{"formula": "hexagonal gallium(III) nitride", "case": "Mn_{Ga}-V_{Ga} pair, charge +2, spin 5/2, about Cs symmetry, nucleus: Ga with 4 N at 1.93 to 1.94 Å, 5.57 Å from the atom with the most spin, mean of 2 alike", "xc": "r2SCAN on HSE06 geometries", "remark": "a state with opposed spins is lower; the ground state is unsure; the isotropic part lacks core polarization; in a test radical the isotropic part was over 25% off the all-electron value", "⁶⁹Ga isotropic hyperfine coupling [MHz]": -22.2, "axial hyperfine coupling constant b of ⁶⁹Ga (with A∥ = a + 2b) [MHz]": -0.21}